Simulation summary

Compound & Symmetry & Case & Method & Remark & Result \\
\hline
H at the Σ3 symmetric tilt GB (coherent twin, plane (112), axis [1$\bar{1}$0]) in bcc Mo & - & interstitial, 8.22 solute atoms per nm² & PBEsol + Landauer transport & the same calculation in r2SCAN missed its lab check on pure metals' clean boundaries; the functionals differ widely on the added resistance & specific resistance added to the clean boundary's 0.014 fΩ m²; specific resistance 0.656 fΩ m²; mean electron reflection probability 44.8 %; Landauer conductance per area 0.6838 ×10¹⁵ S/m² \\
Al$_{0.67}$Sc$_{0.33}$N:Hf with compensating cation vacancies, layered hexagonal with the layers fixed flat, cation-site fractions 18.8% Hf and 6.25% vacant & - & stress-free, one quasi-random Al20Sc16Hf9N48 cell & r2SCAN & not checked against measurements & energy relative to the wurtzite phase 18.1 meV per formula unit \\
elementary step SiHF$_{2}$* → SiHF* + F* on the Si-terminated (011) surface of IrSi (axes b < a < c) & - & - & RPBE//rev-vdW-DF2 & the saddle has no imaginary mode on a rigid slab; the barrier may be far too high, as the path may not begin at the reactant's lowest pose & activation barrier from the adsorbed reactant 0.42 eV \\
diamond cubic Si & Fd-3m & Sn on Si's site next to interstitial C, charge +1, spin 1/2, about Cs symmetry, nucleus: Si with 4 Si at 2.33 to 2.36 Å, 3.39 Å from the atom with the most spin, mean of 2 alike & HSE06 & sensitive to the k-mesh & net spin on the atom (in its Voronoi cell) 0.038 electrons; net s spin on the atom (in its PAW sphere) 0.003 electrons; net p spin on the atom (in its PAW sphere) 0.016 electrons; net d spin on the atom (in its PAW sphere) 0.001 electrons \\
hydrogen interstitial near the heterointerface of an amorphous ZrO$_{2}$ film on amorphous SiO$_{2}$ & - & 4.6 Å into the amorphous ZrO2 from interface 1, bonded to 1 O at charge +1, bonded to 3 Zr at charge -1 & HSE06 & one site in one model; a metastable level; the H stays a proton, with its electrons on the stack's own atoms; its depth differs with its charge; this method missed its lab check; includes rebonding & vertical level above valence band of amorphous ZrO2 (charge -1 to 0) 0.16 eV; relaxation energy after the vertical transition (charge -1 to 0) 2.45 eV; mass-weighted displacement ΔQ between the charge states (0/-1) 8.0 amu^½ Å \\
dissociative electron attachment to gas-phase RuI(CO)$_{4}$ producing RuI(CO)$_{3}$⁻ and CO & - & - & B2GP-PLYP-D3(BJ)//ωB97X-D3(BJ) & not checked against measurements & thermochemical threshold energy at 0 K -1.97 eV \\
BN & F-43m & vacancy on B's site, charge -3, no free-carrier scattering, 1e20 defects/cm³ & r2SCAN + T-matrix and Boltzmann transport & this method missed its lab check on dopants that give free carriers; the defect's scattering is probably a little low; a lower structure may have been missed; this charge state may not be the stable one & lattice thermal conductivity at 200 K 879 W/(m K); lattice thermal conductivity at 400 K 331 W/(m K); lattice thermal conductivity at 600 K 252 W/(m K) \\
the gas-phase dissociative electron attachment e⁻ + Rh(Me-amd)(CO)2 → Rh(CO)2⁻ + Me-amd & - & Me-amd: N,N'-dimethylacetamidinato & r2SCAN-D4//ωB97X-D3(BJ) & not checked against measurements & thermochemical threshold energy at 0 K 1.59 eV \\
4H-SiC & - & vacancy–oxygen defect pair (v$_{Si}$–O$_{i}$), 4H polytype, charge -1, spin 1/2, on the hexagonal site of Si, about Cs symmetry, nucleus: Si with 4 C at 1.87 to 1.90 Å, 4.56 Å from the atom with the most spin, mean of 2 alike & PBEsol on HSE06 geometries & - & net spin on the atom (in its Voronoi cell) 0.008 electrons \\
reaction Al(C$_{2}$H$_{5}$)$_{2}$* + CoCl$_{2}$* → Al(C$_{2}$H$_{5}$)$_{2}$Cl* + CoCl* on the Al/Co-terminated CoAl(110) surface & - & - & RPBE//rev-vdW-DF2 & this method puts whole depositions too far uphill; the program warned about an electronic state & reaction energy (each species adsorbed separately) -0.54 eV \\
formation of C* and O* from CO* on the Ru(0001) facet with O preadsorbed at an areal density of 11.8 nm⁻² & - & 1.02 nm² cell & RPBE//rev-vdW-DF2 & not checked against measurements & reaction energy (each species adsorbed separately) 2.47 eV \\
monolayer PtSe$_{2}$ on monolayer GaSe in antiparallel AbbA BaC stacking & - & sites lettered from the bottom, anions in capitals, strained to a common lattice & LDA & not checked against measurements & valence band maximum relative to the vacuum above -5.586 eV; conduction band minimum relative to the vacuum above -4.508 eV \\
gaseous Zr(CH2Ph)Cl3⁻ & - & doublet, rearranged, anion of: (benzyl)trichlorozirconium & ωB97X-D3(BJ) & - & Hirshfeld charge on the Zr atom 0.44 e; least positive Hirshfeld charge on one Cl atom -0.34 e; most positive Hirshfeld charge on one Cl atom -0.30 e; Hirshfeld spin population on the Zr atom 0.53; lowest Hirshfeld spin population on one Cl atom 0.03; highest Hirshfeld spin population on one Cl atom 0.04 \\
amorphous InGaZnO4 of low density (5.24 g/cm³) & - & O atom (bonded to 1 In, 1 Ga and 1 Zn; to 1 In, 1 Ga and 2 Zn without the defect; 2.72 Å from the defect) at an O vacancy (charge 0; the missing O was bonded to 2 In and 1 Zn; nearest metals In at 1.6 Å, In at 1.7 Å, Zn at 2.2 Å, Ga at 3.2 Å and Zn at 3.3 Å) & LAK on r2SCAN geometries & such values missed their lab check; a learned potential made the glass & quadrupole coupling C_Q of ¹⁷O 4.31 MHz \\
a 3-atom Mn cluster on bare TiN(111), ending in Ti & - & lowest flat-lying form & PBEsol & the slab's magnetism may be an artefact & shortest Mn-Mn distance within the cluster 2.61 Å; shortest distance to a surface Ti atom 2.55 Å; net Bader charge on the cluster -1.40 e; net Hirshfeld spin moment on the cluster 10.2 μB; adhesion energy against the free cluster frozen in this shape (positive if bound) 8.85 eV \\
In-Ga-Zn oxide (amorphous, 1:3:6 metal atomic ratio) & - & Ga atom (bonded to 4 O at 1.80 to 1.87 Å) (the 4th highest in coupling of 4 such), defect-free, quenched sample 3 & LAK on r2SCAN geometries & such values missed their lab check; a learned potential made the glass & quadrupole coupling C_Q of ⁷¹Ga 11.7 MHz \\
Σ37 (743)[-111] symmetric tilt grain boundary in fcc Al & - & - & RPBE & not checked against measurements & work of separation 1.28 J/m² \\
aqueous cleavage of the Si-C bond of Si(OH)3-CH2Cl (a cluster model of a low-k film, as made or after a plasma) by F⁻ & - & 3 further explicit waters, etchant at 1 mol/L, associative path & ωB97M-V/SMD//B3LYP-D4 & this method missed its lab check & gas-phase electronic part of the Gibbs energy barrier at 25 °C -52.8 kJ/mol; continuum solvation part of the Gibbs energy barrier at 25 °C 109.8 kJ/mol; zero-point part of the Gibbs energy barrier at 25 °C 8.8 kJ/mol; thermal enthalpy part of the Gibbs energy barrier at 25 °C -3.9 kJ/mol; entropic (-TΔS) part of the Gibbs energy barrier at 25 °C 62.7 kJ/mol \\
the gas-phase dissociative ionization e⁻ + TiF4(NCMe) → TiF3(NCMe) + F⁺ + 2 e⁻ & - & NCMe: acetonitrile & PBE0-D3(BJ)//ωB97X-D3(BJ) & not checked against measurements & thermochemical threshold energy at 0 K 22.66 eV \\
gaseous GaCl2(dmae) & - & name: dichloro(2-dimethylaminoethoxo)gallium & binary-encounter-Bethe (BEB) theory on Hartree-Fock orbitals with an ωB97M-V threshold & not checked against measurements & electron-impact ionization rate coefficient (Maxwellian electrons, kT = 2 eV) 3.2e-16 m³/s; electron-impact ionization rate coefficient (Maxwellian electrons, kT = 3 eV) 3.1e-15 m³/s; electron-impact ionization rate coefficient (Maxwellian electrons, kT = 5 eV) 2.3e-14 m³/s; electron-impact ionization rate coefficient (Maxwellian electrons, kT = 10 eV) 1.3e-13 m³/s \\
transformation of surface-bound Ta(NH$_{2}$)F into surface-bound Ta(HF)(NH) on the nitrogen-terminated (10$\bar{1}$1) face of epsilon-TaN & - & - & harmonic transition-state theory on RPBE//rev-vdW-DF2 & - & log10 of the forward rate constant in s⁻¹ (200 °C) -12.6; log10 of the forward rate constant in s⁻¹ (300 °C) -7.9; log10 of the forward rate constant in s⁻¹ (400 °C) -4.6; log10 of the backward rate constant in s⁻¹ (300 °C) 10.5 \\
aqueous species Ga(C$_{2}$H$_{4}$NO$_{2}$)(OH)(H$_{2}$O)$_{3}$⁺ & - & octahedral, singlet, ligand bound by 1 amine N and 1 carboxyl O; ligand, in any protonation state: glycinate & ωB97M-V/SMD//B3LYP-D4 with no outer waters & - & intrinsic atomic orbital charge on Ga 1.32 e; intrinsic atomic orbital charge on the glycinate ligand -0.39 e; mean intrinsic atomic orbital charge per water ligand 0.21 e; intrinsic atomic orbital charge on the hydroxide ligand -0.56 e; intrinsic atomic orbital charge on the most positive H 0.445 e \\
M-phase (P21/c) HfO$_{2}$ (001) film with 8 layers of metal ions and vacuum on both sides & - & in-plane lattice relaxed, with areas as cut, bare & r2SCAN+rVV10 & this method missed its lab check & change from the bulk in the spacing between cation layers 1 and 2 (counted from the surface, mean of both faces) 0.9 %; change from the bulk in the spacing between cation layers 2 and 3 (counted from the surface, mean of both faces) 3.3 %; change from the bulk in the spacing between cation layers 3 and 4 (counted from the surface, mean of both faces) 1.1 %; change from the bulk in the spacing between cation layers 4 and 5 (counted from the surface, mean of both faces) 2.7 % \\
In-Ga-Zn oxide (amorphous, 3:1:1 metal atomic ratio) & - & In atom (bonded to 5 O; 3.99 Å from the defect) at an O vacancy (charge 0; the missing O was bonded to 3 In; nearest metals In at 1.7 Å, In at 2.0 Å, In at 2.6 Å, Zn at 3.3 Å and In at 3.6 Å) & r2SCAN & not checked against measurements; a learned potential made the glass; with the core hole its sign may differ & initial-state In 1s binding-energy shift (relative to its element's mean in the defect-free film) -0.07 eV; initial-state In 1s binding-energy shift (relative to the same atom without the defect) 0.11 eV \\